K$_4$U$_3$TiO$_{12}$ in I4/mmm, #139 | r²SCAN+U | mean Bader charge (K) 0.85 e | mean Bader charge (U) 2.89 e | mean Bader charge (Ti) 2.40 e | mean Bader charge (O) -1.21 e